DFT results

crystal, case, theory, remark, "max. Kr depth relative to the highest host atom (positive below, negative above) [angstrom]", minimum projectile–Mo separation during the impact [angstrom], energy of the most energetic Mo recoil in the target [eV]
clean Mo(110), "one impact of a neutral 25 eV Kr atom, incident perpendicular to a 0 K slab, targeted 0.1 Å from the uppermost Mo atom, undeflected path passing 0.10 Å from a top Mo atom and 1.47 Å from one 2.1 Å below the top", r2SCAN molecular dynamics, "one trajectory, not a mean", -1.44, 1.69, 17.68